Within RPBE//rev-vdW-DF2, ligand dissociation MoO2(acac)* → acac* + MoO2* on the (111) facet of Mo (acac: acetylacetonate) (remark: an earlier saddle may be higher; no saddle, and the path may rise further) is found to have an energy of the proposed path's top above the adsorbed reactant of 0.45 eV.
the reaction SiI2OC(CH3)(CHC(CH3)(O))* → SiIOC(CH3)(CHC(CH3)(O))* + I* on Ni/Si-terminated NiSi(111) was studied in RPBE//rev-vdW-DF2 (remark: no saddle was found on the path), where its energy of the proposed path's top above the adsorbed reactant equals 0.21 eV.
Within r²SCAN+rVV10//rev-vdW-DF2, Co(CO)3(NO)* dissociation into Co(CO)3* and NO* on the Al/Co-terminated CoAl(110) surface (remark: the same calculation in rev-vdW-DF2 missed its lab check; the program warned about an electronic state; no saddle was found on the path; the slab's lower magnetic state isn't used) is found to have an energy of the proposed path's top above the adsorbed reactant of 0.08 eV and an energy of the proposed path's top relative to the gas-phase reactant of -3.12 eV.
the reaction CHCCCHCC* → CCCHCC* + CH* on Ru(10-11) was studied in optB88-vdW//rev-vdW-DF2 (remark: the same calculation in rev-vdW-DF2 missed its lab check; no saddle, as the path falls straight to the products), where its energy of the proposed path's top above the adsorbed reactant equals 1.12 eV.
the reaction Zn(Me-amd)(C2H5)* → Zn(C2H5)* + Me-amd* on Ir(111) (Me-amd: N,N'-dimethylacetamidinate) was studied in RPBE//rev-vdW-DF2 (remark: no saddle was found on the path; the top lies below the separated reactants or products), where its energy of the proposed path's top above the adsorbed reactant equals -0.07 eV and its energy of the proposed path's top relative to the gas-phase reactant equals -0.65 eV.
the reaction Si3H8* → SiH3SiH2SiH2* + H* on Si-terminated IrSi(011) (axes b < a < c) was studied in r²SCAN+rVV10//rev-vdW-DF2 (remark: the same calculation in rev-vdW-DF2 missed its lab check; it probably has a faster way to split; no saddle was found on the path; the top lies below the separated reactants or products), where its energy of the proposed path's top above the adsorbed reactant equals -0.04 eV and its energy of the proposed path's top relative to the gas-phase reactant equals -0.74 eV.
the reaction Mo(NH3)F* → Mo(NH2)(HF)* on Mo/N-terminated β-Mo2N(001) was studied in optB88-vdW//rev-vdW-DF2 (remark: the same calculation in rev-vdW-DF2 missed its lab check; probably too high; no saddle, and the path may rise further), where its energy of the proposed path's top above the adsorbed reactant equals 1.79 eV.
Within rev-vdW-DF2, the surface reaction AlH2* → AlH* + H* on the Al-terminated γ-TiAl(110) surface (remark: this method missed its lab check; no saddle was found on the path) is found to have an energy of the proposed path's top above the adsorbed reactant of 0.02 eV.
Within optB88-vdW//rev-vdW-DF2, WOF3(ads) → WOF2(ads) + F(ads) on Si-terminated tetragonal WSi2(112) (remark: the same calculation in rev-vdW-DF2 missed its lab check; no saddle, as the path falls straight to the products; the top lies below the separated reactants or products) is found to have an energy of the proposed path's top above the adsorbed reactant of -0.07 eV.
Within optB88-vdW//rev-vdW-DF2, SiHF2* → SiF2* + H* on Co/Si-terminated CoSi(100) (remark: the same calculation in rev-vdW-DF2 missed its lab check; a stray imaginary mode, so a lower structure may lie near; no saddle was found on the path) is found to have an energy of the proposed path's top above the adsorbed reactant of 0.18 eV.
Within r²SCAN+rVV10//rev-vdW-DF2, the formation of surface-bound ethylcyclopentadienyl and SiH from adsorbed cyclo[C(CH2CH3)(SiH)CHCHCHCH] on the Si termination of NiSi2(111) (remark: the same calculation in rev-vdW-DF2 missed its lab check; no saddle, as the path falls straight to the products) is found to have an energy of the proposed path's top above the adsorbed reactant of 0.55 eV.
Within optB88-vdW//rev-vdW-DF2, acetylacetonate transfer from adsorbed Al(CH3CH(CH2)CH3)(acac) to the Al/Rh-terminated RhAl(110) surface leaving adsorbed Al(CH3CH(CH2)CH3) (acac: acetylacetonate) (remark: the same calculation in rev-vdW-DF2 missed its lab check; no saddle was found on the path) is found to have an energy of the proposed path's top above the adsorbed reactant of 1.34 eV.